{"formula": "pristine Ru(0001) against a methylated amorphous SiO₂ model of SiOCH bearing 2.8 Si-CH₃ and 1.4 OH groups per nm²", "case": "initial uptake of tricarbonyl(trimethylenemethane)ruthenium after the inhibitor iodoethane (100 Pa; a layer with a one-molecule gap in each cell wherever it stays), precursor at 10 Pa", "xc": "transition-state theory on rev-vdW-DF2//r²SCAN+rVV10 (no better than guessing on published processes)", "remark": "this method missed its lab check on sticking probabilities; first steps on ideal surfaces, not a film's selectivity; one patch of a glass that a learned potential made; the limits are for a further step that takes 1 s or no time; the slab may have a lower form; this approach missed its lab check on selectivity; uptake on Ru(0001) may be too high; uptake on SiOCH may be too low", "lower limit of log10 r_uptake(Ru(0001)) − log10 r_uptake(SiOCH) at 250 °C": 9.9, "lower limit of log10 r_uptake(Ru(0001)) − log10 r_uptake(SiOCH) at 350 °C": 9.0, "upper bound of log_10(r_Ru(0001)/r_SiOCH), r = uptake rate, at 250 °C": 12.3, "upper bound of log_10(r_Ru(0001)/r_SiOCH), r = uptake rate, at 350 °C": 13.1}